Simulation summary

Formula; Symmetry; System; Functional; Remark; Result
reaction Ti(Cp)* → Ti* + (Cp)* on N/Ti-terminated TiN(100); -; -; harmonic transition-state theory on RPBE//rev-vdW-DF2; the saddle has no imaginary mode on a rigid slab; "log10(k1/s⁻¹), forward step, T = 200 °C -12.3; log10(k1/s⁻¹), forward step, T = 300 °C -8.0; log10(k1/s⁻¹), forward step, T = 400 °C -4.9; log10 of the backward rate constant in site⁻¹ s⁻¹ at 300 °C and unit coverages 12.9"
Si4O5N2/Si(001) interface; -; Si dangling bond (backed by three Si, a model of the Pb1 centre) with added O near the interface, 1.1 Å deep in Si, measured from interface 2; TASK; "one site in one model; one charge is only metastable; a lower structure may be missing; the passivant also bonds to other atoms; a nearby site is lower; a lower state of another sort isn't counted; includes a wider rearrangement of the stack; the same calculation in HSE06 missed its lab check"; "+1/0 CTL with respect to the VBM of Si -0.09 eV; +1/-1 CTL with respect to the VBM of Si -0.23 eV; 0/-1 CTL with respect to the VBM of Si -0.38 eV"
an isolated pair of neutral Kr and Pt atoms; -; lowest electronic state found, head-on collision, by centre-of-mass energy; scalar-relativistic ωB97M-V; "not checked against measurements; lacks spin-orbit coupling, which matters here"; "r_min(E = 1 eV) 2.040 Å; r_min(E = 3 eV) 1.887 Å; r_min(E = 10 eV) 1.673 Å; r_min(E = 30 eV) 1.446 Å; r_min(E = 100 eV) 1.180 Å"
the gas-phase reaction HfI4 + cyclo[OSiH2OSiH2] → Hf(OSiH2OSiH2I)I3; -; "second reactant: a molecular model of a siloxane ring of two Si; surface modeled: silica"; r2SCAN-D4//ωB97X-D3(BJ); "not checked against measurements; the new group bends back onto the metal, which a surface may not allow; the bond is only partly broken in the product"; enthalpy change of the reaction at 298 K -120.6 kJ mol⁻¹
amorphous SiO2 with 4.1 OH per nm², carrying the product of O-H* + Mo(C6H6)2 → O-Mo(C6H6)(C6H6·H)*; -; reaction Mo(C6H6)(C6H6·H)* + H2 → Mo(C6H6·H)(H2)* + C6H6 (with further changes of bonds, with the co-reactant's H-H bond parted), 1.45 nm² cell; r2SCAN+rVV10; "not checked against measurements; a lower path may exist; from a constrained structure, not a true saddle; one patch of a glass that a learned potential made; the precursor's own reaction is doubtful; the slab has a lower form"; "Ea from the adsorbed state 1.15 eV; TS energy relative to separated reactants 1.06 eV"
splitting of a free CFBrI2 molecule into neutral CFI2 and Br fragments; -; -; PBE0-D3(BJ)//ωB97X-D3(BJ); not checked against measurements; bond dissociation energy at 0 K 2.37 eV
Al(C2H5)2(hfac) adsorbed on Al-terminated θ-CuAl2(001); -; hfac: hexafluoroacetylacetonate; rev-vdW-DF2; -; C-F bond length of the adsorbed species 1.36 Å
oxygen-vacancy–nitrogen complex near the interface of an amorphous Al2O3 film on amorphous InGaZn4O7; -; d_int = 0.7 Å (in a-Al2O3, from interface #1); HSE06 hybrid DFT; "one site in one model; the glass itself may hold the carrier; this method missed its lab check"; "trap energy ET − EV for the +1/0 transition, with respect to the a-InGaZn4O7 valence band 0.44 eV; trap energy ET − EV for the 0/-1 transition, with respect to the a-InGaZn4O7 valence band 2.23 eV"
amorphous HfO2 with 6.7 OH per nm²; -; "Cl atom (bonded to Zr; accepting 2 H bonds from O) of intact adsorbed ZrCl4, coverage 0.84 per nm²"; HSE06 ΔSCF on r2SCAN+rVV10 geometries; "not checked against measurements; one small patch, and a learned potential made the glass; a bond of the surface opens"; Cl 2p3/2 BE shift (reference: Cl attached to Zr in ZrCl4 vapor) -2.57 eV
rutile SnO2; P42/mnm; F on O's site, charge +1, no free-carrier scattering, 1e20 defects/cm³, averaged over directions; HSE06 (partly with r2SCAN force constants) + T-matrix and Boltzmann transport; "the same calculation in r2SCAN missed its lab check on dopants that give free carriers; the defect's scattering is probably a little low"; "kL (T = 200 K) 70.2 W m⁻¹ K⁻¹; kL (T = 400 K) 31.4 W m⁻¹ K⁻¹; kL (T = 600 K) 20.1 W m⁻¹ K⁻¹"
Ru(0001), with a quarter layer of O in hcp hollows (2×2); -; "C atom (bonded to 3 F and C; one of 2 alike) of intact adsorbed hexafluoroacetylacetone (enol), coverage 0.99 per nm²"; RPBE ΔSCF on r2SCAN+rVV10 geometries; not checked against measurements; core-level C 1s binding-energy shift (relative to C bonded to 3 F and C in gaseous Hhfac, 1.32, 1.34, 1.35 and 1.54 Å from its heavy neighbours, after adding the adsorbate-free surface's work function) -2.30 eV
initially bare Al(111), after adsorbing 7.3 F per nm²; -; 0.83 nm² cell; r2SCAN+rVV10; "a rebuilt layer, which a real surface needn't reach; this method missed its lab check on level shifts"; "surface work function 4.71 eV; change in surface work function compared with the surface before modification 0.52 eV"
gaseous phenol; -; -; PBE0-D3(BJ)//ωB97X-D3(BJ); -; "ionisation energy (vertical) 8.49 eV; IE_ad 8.28 eV"
CH3CHCH adsorbate on a Mo/Si-terminated (110) slab of tetragonal MoSi2; -; -; rev-vdW-DF2; -; "q_Bader(ads) -0.99 e; ΔΦ_ads at an area of 1.25 nm² per adsorbate -0.17 eV; upper end of the adsorbate's harmonic vibrational spectrum 3008 1/cm"
Si; -; pair made of substitutional silver and a hydrogen interstitial, spin magnetic moments of 1 and 0 μB in charge states -1 and -2, respectively; r2SCAN meta-GGA; "one charge would lose its carrier to a band; this level is far from its measurements"; "ΔQ in the one-dimensional configuration coordinate diagram (-1/-2) 1.37 amu^½ Å; largest atomic displacement between the -1 and -2 charge states 0.08 Å"
sapphire (Al2O3); -; substitutional selenium impurity at the oxygen site, net spin 1 μB at charge +3 and 0 μB at charge +2, in a metastable form at charge +3 and +2; HISS + one-dimensional multiphonon theory with HSE06 coupling; "one charge is never the lowest (negative U); one vibration describes it poorly; the repulsion is overstated; depends on where the coupling is taken; such values missed their lab check badly, and real capture can be far faster"; hole-capture cross section of the +2 charge state at room temperature, direct multiphonon process 7.1e-22 cm²
gas-phase reaction Sb(NEt2)3 → SbH(NEt2)2 + EtN=CHMe; -; -; ωB97M-V//PBE0-D3(BJ); not checked against measurements; "reaction enthalpy ΔHr at T = 298 K 88.6 kJ mol⁻¹; reaction Gibbs free energy at 298 K and 1 bar 28 kJ mol⁻¹; reaction Gibbs free energy at 500 K and 1 bar -15 kJ mol⁻¹; reaction Gibbs free energy at 700 K and 1 bar -59 kJ mol⁻¹"
amorphous gallium zinc oxide with an atomic Ga:Zn ratio of 5:1; -; "Ga atom (neighbours O at 1.79, 1.82, 1.89 and 1.90 Å; nearest metal Ga at 2.89 Å; 4.72 Å from the defect) at an O vacancy (charge +1; the missing O was bonded to 3 Ga; nearest metals Ga at 1.6 Å, Ga at 2.7 Å, Ga at 2.8 Å, Ga at 3.1 Å and Ga at 3.4 Å)"; LAK on r2SCAN geometries; "not checked against measurements; a learned potential made the glass; the isotropic part lacks core polarization; this form is never the stable one in HSE06"; "isotropic hyperfine parameter for ⁶⁹Ga 21.9 MHz; smallest-magnitude principal value of the ⁶⁹Ga hyperfine tensor 21.0 MHz; ⁶⁹Ga HFC tensor principal value of intermediate magnitude 21.2 MHz; principal ⁶⁹Ga HFCC (largest in magnitude) 23.5 MHz"
gas-phase dissociation YCl2(NEtMe)⁻ → YCl(NEtMe) + Cl⁻; -; -; ωB97M-V//ωB97X-D3(BJ); not checked against measurements; 0 K dissociation energy 2.77 eV
a-InGaZnO4 (cooling rate 3 K/ps); -; "O atom (bonded to 1 In, 1 Ga and 2 Zn; 2.60 Å from the defect) at an O vacancy (charge 0; the missing O was bonded to 1 In, 1 Ga and 2 Zn; nearest metals Ga at 1.5 Å, Zn at 1.5 Å, In at 2.2 Å, Zn at 2.5 Å and Zn at 3.6 Å)"; r2SCAN meta-GGA; "such values missed their lab check; a learned potential made the glass"; "nuclear quadrupole coupling constant C_Q of ¹⁷O -2.67 MHz; electric field gradient asymmetry parameter 0.82"
the gas-phase dissociation SnHEt3 → SnHEt2 + C2H5; -; -; ωB97M-V//ωB97X-D3(BJ); not checked against measurements; bond dissociation energy at 0 K 2.75 eV
gaseous SbH3; -; name: antimony trihydride; ωB97X-D3(BJ); -; "harmonic vibrational frequency of mode 1 of 6 (ascending order) 829 1/cm; harmonic vibrational frequency of mode 2 of 6 (ascending order) 871 1/cm; harmonic vibrational frequency of mode 3 of 6 (ascending order) 872 1/cm; harmonic vibrational frequency of mode 4 of 6 (ascending order) 2020 1/cm; harmonic vibrational frequency of mode 5 of 6 (ascending order) 2022 1/cm; harmonic vibrational frequency of mode 6 of 6 (ascending order) 2022 1/cm"
a single Rh adatom on Rh(111) with Au in a quarter of its top layer; -; -; r2SCAN+rVV10; "this method missed its lab check on metal adatoms; functionals disagree on its spin; the slab's magnetism may be an artefact; the added element's arrangement is assumed"; adatom binding energy relative to the free atom (negative = bound) -4.132 eV
aqueous conversion of [Mn(OH)4(H2O)2]⁻ (octahedral, quintet) to [Mn(OH)4]⁻ (square planar, quintet); -; atom balance closed with H2O(liq); PBE0-D3(BJ)/SMD//B3LYP-D4 with no outer waters; "not checked against measurements; a structure keeps a stray imaginary mode"; standard free energy change ΔG° at 25 °C -11.7 kJ mol⁻¹
gaseous GaH(OtBu); -; name: (tert-butoxo)hydridogallium; ωB97M-V//ωB97X-D3(BJ); -; "Ga 4p weight in the excess-electron MO of the relaxed anion 43 %; Ga 4s weight in the excess-electron MO of the relaxed anion 28 %; H 1s weight in the excess-electron MO of the relaxed anion 22 %; root-mean-square radius of the excess electron's orbital at the optimized anion geometry 2.0 Å"
α-PbO2-phase TiO2 with 1 Ta on the Ti sublattice and 1 N on the O sublattice per 16-f.u. supercell; -; most stable of the configurations tested, unstressed, P1 space group; r2SCAN+rVV10; "not checked against measurements; the α-PbO2-type cell's phonons weren't tested"; "shortest lattice parameter 4.550 Å; second-longest lattice constant 4.901 Å; max(a, b, c) 5.515 Å; cell volume divided by the number of formula units 30.74 Å^3; largest atomic shift from an ideal position 0.08 Å"
diamond-cubic Ge; Fd-3m; interstitial Au, charge +1, no free-carrier scattering, 1e20 defects/cm³; r2SCAN + T-matrix and Boltzmann transport; "this method missed its lab check on dopants that give free carriers; rough, as an atom is too loosely held to be harmonic"; "kL (T = 200 K) 33.3 W m⁻¹ K⁻¹; kL (T = 400 K) 20.7 W m⁻¹ K⁻¹; kL (T = 600 K) 15.3 W m⁻¹ K⁻¹"
Cu2O(100) with 5.6 bridging OH per 100 Å² (model for the native oxide on copper); -; "reaction O-H* + Ru(tmm)(CO)3 → O-Ru(CO)3(tmm·H)* (Ru(tmm)(CO)3 = tricarbonyl(trimethylenemethane)ruthenium) at a full inhibitor layer of aniline (bound by aniline + OH* → C6H6N* + H2O; 4.2 per nm²), cell footprint 1.43 nm²"; optB88-vdW//r2SCAN+rVV10; "not checked against measurements; from a constrained structure, not a true saddle"; "TS energy relative to separated reactants 3.58 eV; Ea from the adsorbed state 4.22 eV; ΔETS, inhibited minus uninhibited surface, each at its best site 3.41 eV"
W native oxide, modeled as a-WO3 with 4.1 OH/nm²; -; "reaction MoCl5 → MoCl4* + Cl* at a full inhibitor layer of bis(dimethylamino)dimethylsilane (bound by SiMe2(NMe2)2 + 2 H* → SiC4H13N* + C2H7N; 2.0 per nm²), less one molecule per cell,, cell footprint 1.46 nm²"; r2SCAN+rVV10; "an unconfirmed saddle; one patch of a glass that a learned potential made"; "Bader charge on the reacting W atom in the transition state 3.01 e; Bader charge on the reacting O atom in the transition state -1.07 e; Bader charge on the reacting Mo atom in the transition state 2.22 e; Bader charge on the reacting Cl atom in the transition state -0.56 e"
HfZrO4; Pc; Mg on Hf's site, net spin 1 μB at charge +1 and 0 μB at charge 0, in a metastable form at charge 0; HSE06 hybrid DFT; "the same atoms are lower as another defect; from an extrapolated curve; such values missed their lab check"; "Franck–Condon shift dFC in charge state +1, from the geometry of charge state 0 1.26 eV; Huang–Rhys factor for lattice relaxation after the charge-state change 0 → +1, evaluated in charge state +1 32"
(0001) surface of wurtzite CoO bearing 5.7 bridging OH groups per square nanometre, representing cobalt native oxide; -; reaction pyridine → C5H4N* + H* (by C-H scission), cell footprint 1.40 nm²; r2SCAN+rVV10; other bonds change too; "dTS(H–O) of the bond formed in the reaction 1.29 Å; dTS(C–Co) of the bond formed in the reaction 2.13 Å; C–H separation at the saddle point for the bond that breaks 1.38 Å; lower bound on ν_imag of the transition state 1179 1/cm; ΔE_ZPE of the transition state with respect to the isolated reactants -0.13 eV"
amorphous In-Ga-Zn oxide (In:Ga:Zn = 5:1:6); -; "O atom (neighbours Zn at 1.90 Å (which has 4 O), In at 2.05 Å (5 O), In at 2.14 Å (6 O); 2.43 Å from the defect) at an O vacancy holding two H (charge +1; as two H on metals; the missing O was bonded to 2 In and 1 Ga; nearest metals Ga at 1.7 Å, In at 2.1 Å, Zn at 3.1 Å, In at 3.3 Å and Zn at 3.3 Å)"; LAK on r2SCAN geometries; "a learned potential made the glass; the structure isn't a minimum in HSE06; this form is never the stable one in HSE06"; "isotropic component of the ¹⁷O hyperfine tensor -45.9 MHz; ¹⁷O hyperfine principal value (smallest in magnitude) -21.8 MHz; intermediate-magnitude ¹⁷O A-tensor principal component -22.1 MHz; oxygen-17 principal hyperfine parameter A of largest magnitude -93.7 MHz"